Computed values

- YHfN2 [R-3m]: DFT (r2SCAN) bulk modulus 223 GPa
- KTa(BO3)2 [R-3]: DFT (r2SCAN) bulk modulus 59 GPa
- LaVO2F [Pnma]: r²SCAN+U bulk modulus 118 GPa
- LiTiB4 [P6/mmm]: DFT (r2SCAN) bulk modulus 145 GPa
- Mn6TeO12 [R-3]: DFT (r2SCAN) bulk modulus 151 GPa
- Be3TeSe2 [P31]: r²SCAN+rVV10 bulk modulus 73 GPa
- MnGeO4 [Pmmm]: DFT (r2SCAN) bulk modulus 255 GPa
- NaSrBi [P-62m]: DFT (r2SCAN) bulk modulus 28 GPa
- MgVO3 [Pnma]: r²SCAN+U bulk modulus 199 GPa
- Pt3Ga3Si4 [Im-3m]: DFT (r2SCAN) bulk modulus 153 GPa
- Sc2SiBSe [R3m]: DFT (PBEsol) bulk modulus 122 GPa
- Ti3N3F2 [I4/mmm]: DFT (r2SCAN) bulk modulus 223 GPa
- Mn3Ni2Rh [P-3m1]: DFT (r2SCAN) bulk modulus 173 GPa
- Sc2NbC3 [Immm]: DFT (r2SCAN) bulk modulus 208 GPa
- MnPdTe [Pnma]: DFT (r2SCAN) bulk modulus 76 GPa
- ferric oxide (Fe2O3) [Imm2]: r²SCAN+U bulk modulus 70 GPa [lab value: Fe2O3 (R-3c): bulk modulus = 206.6 GPa (adiabatic)]